Ag₂Na₃KSb₂ [Pm, monoclinic] by r²SCAN+rVV10 shifted to the HSE06 gap => refractive index at long wavelengths 3.08, electronic permittivity 9.48, refractive index at 589 nm 3.89, birefringence at long wavelengths 0.658, birefringence at 589 nm 1.781, onset of direct absorption at 1 per μm 1.53 eV
Rh₃Sr₂Sb₄ [Fmmm, orthorhombic] by r2SCAN meta-GGA => quadrupole coupling size (Sb) 294 MHz, highest NQR line (Sb) 87.6 MHz
C16H18CuN4O12 [P-1] by HSE06 hybrid DFT => theoretical band gap 3.3 eV
Ir [R-3m, rhombohedral] by r2SCAN meta-GGA => bulk modulus 377 GPa [experiment: Ir (phase not stated): bulk modulus 355 GPa (298 K, isothermal)]
VInMgO₄ [P4₁, tetragonal] by HSE06 hybrid DFT => theoretical least direct gap 3.07 eV
BaF [R-3m, rhombohedral] by r2SCAN meta-GGA => states at the Fermi level 0.57 per eV per atom
RbAsSe₃ [P2₁, monoclinic] by r²SCAN+rVV10 => hole mass (at 6° from [101]) 0.97 m_e, hole mass (along b) 1.2 m_e, hole mass (at 22° from [10−1]) 5.0 m_e
double hexagonal close-packed Ce [P6₃/mmc, hexagonal] by r2SCAN meta-GGA => plasma frequency 4.15 eV, rms Fermi velocity 3.08 ×10⁵ m/s, resistivity times mean free path 9.56 ×10⁻¹⁶ Ω m², lowest plasma frequency 4.12 eV, highest plasma frequency 4.22 eV, resistivity times mean free path along best axis 9.29 ×10⁻¹⁶ Ω m²